First-principles data

[rev-vdW-DF2] cyclo[CH(SiH)CHCHCHCH] adsorbed on Si-terminated CoSi2(111) (remark: this method missed its lab check): formation energy relative to SiH4(g), CH4(g) and H2(g) = 4.73 eV
[r²SCAN+rVV10//rev-vdW-DF2] adsorbed SiH3 on silicon-terminated MoSi2(10-11) (hexagonal polymorph) (remark: the same calculation in rev-vdW-DF2 missed its lab check; some starts fell apart, so it may be short-lived): energy of formation from SiH4(g) and H2(g) = -0.92 eV
[optB88-vdW//rev-vdW-DF2] Al/Co-terminated CoAl(110) with adsorbed CHCHCH (remark: the same calculation in rev-vdW-DF2 missed its lab check): energy of formation from CH4(g) and H2(g) = 3.20 eV
[optB88-vdW//rev-vdW-DF2] CHCHCHCHCC* on the Mo/N-terminated β-Mo2N(001) surface (remark: the same calculation in rev-vdW-DF2 missed its lab check): energy of formation from CH4(g) and H2(g) = 5.55 eV